Simulation summary

thallium lanthanum fluoride TlLaF$_6$ (space group P2$_1$/m); HSE06 hybrid DFT; calculated electronic band gap 4.87 eV
sodium zinc phosphide NaZnP (space group P6$_3$/mmc); r2SCAN+rVV10; total magnetic moment per atom 0.00 Bohr magnetons per atom
Ti2VIn (space group P42/mmc); DFT (PBE); atomic volume 17.4 Å³/atom
Al2 As4 Cd1 Si1 (space group I$\bar{4}$2m); r2SCAN+rVV10; enthalpy of formation -0.39 eV/atom
Mn5Co3As2 (space group P42/mmc); r2SCAN meta-GGA; transport spin polarization for the optimal current direction 0.0 %; largest altermagnetic splitting between spin-up and spin-down bands 0.44 eV; average altermagnetic (AM) splitting of opposite-spin bands 0.095 eV; energy of the lowest non-altermagnetic order relative to the lowest altermagnetic order 12.3 meV per magnetic atom
Sr8Ni8O23 (space group P1); r2SCAN+U; total magnetic moment per atom 0.00 Bohr magnetons per atom
Tl3La2Br15 (space group R32); r2SCAN meta-GGA; atomic volume 64.2 Å³/atom
lutetium actinium oxide LuAcO$_3$ (space group I4/mcm); DFT (PBEsol); calculated smallest direct gap 2.75 eV
cesium scandium tin selenide CsScSnSe$_3$ (space group Cmcm); r2SCAN+rVV10; atomic volume 33.8 Å³/atom
CaY2Ni2Si4 (space group I41/amd); r2SCAN meta-GGA; atomic volume 18.6 Å³/atom
La$_2$Ni$_3$Zn$_{14}$ intermetallic (space group R$\bar{3}$m); r2SCAN meta-GGA; total magnetic moment per atom 0.00 Bohr magnetons per atom
rhodium lead bismuth antimonide Rh$_4$PbBiSb$_2$ (space group Pm), NSP calculation; r2SCAN meta-GGA; bulk modulus B$_0$ 119 GPa